Calculations on Sn3CGe2 (I-4m2) (+0.75% biaxial strain in the (001) plane) with MACE-MPA-0 (machine-learned potential) yield an energy relative to the unstrained cell of 0.731 meV/atom and a mean in-plane stress, positive in tension of 0.640 GPa.
With PET-MAD-S 1.6 (machine-learned potential), we obtain for Tl2Y2S3O (Pm) (-2% biaxial strain in the (001) plane) an energy relative to the unstrained cell of 7.651 meV/atom and a mean in-plane stress, positive in tension of -2.493 GPa.
Calculations on Ta2O5 (Cmmm) (+0.5% biaxial strain in the (100) plane) with PET-MAD-S 1.6+D3(BJ) (machine-learned potential) yield an energy relative to the unstrained cell of 1.057 meV/atom and a mean in-plane stress, positive in tension of 2.413 GPa.
With PET-OMat-S (machine-learned potential), we obtain for BiAlO3 (R3m) (+1% biaxial strain in the (0001) plane) an energy relative to the unstrained cell of 2.450 meV/atom and a mean in-plane stress, positive in tension of 3.333 GPa.
With rev-vdW-DF2, we obtain for ZnPbO2 (P4mm) (-3% uniaxial strain along [100], other dimensions held) an energy relative to the unstrained cell of 5.953 meV/atom and a uniaxial stress, positive in tension of -3.575 GPa.
With GFN1-xTB (tight binding), we obtain for a freestanding sheet of WS2 (+2% uniaxial strain in its plane, at right angles to a shortest lattice vector) an energy relative to the unstrained cell of 3.975 meV/atom and a uniaxial stress, positive in tension of 2.097 N/m.
Calculations on beta-Sn3N4 (+0.75% uniaxial strain along [0001]) with SevenNet-l3i5+D3(BJ) (machine-learned potential) yield an energy relative to the unstrained cell of 0.586 meV/atom and a uniaxial stress, positive in tension of 1.439 GPa.
Calculations on cubic LaAlO3 (Pm-3m) (+1.5% uniaxial strain along [110]) with PBE+D4 yield an energy relative to the unstrained cell of 2.430 meV/atom and a uniaxial stress, positive in tension of 4.989 GPa.